Computed values

| Formula | Functional | Remark | Standard deviation among samples of the activation energy of the defect diffusivity D, charge +1, 100 to 400 °C [eV] |
|---|---|---|---|
| interstitial H in amorphous In-Sn oxide (In:Sn = 9:1) | DD-PBE0 + transition-state theory with r2SCAN prefactors | a learned potential made the glass; the activation energy is too high, to judge by measurements on In-Ga-Zn oxides | 0.17 |
| interstitial H in amorphous In2O3 (in cells of 150 atoms) | HSE06 (relaxed in HSE06) + transition-state theory with r2SCAN prefactors | a learned potential made the glass; the activation energy is too high, to judge by measurements on In-Ga-Zn oxides | 0.14 |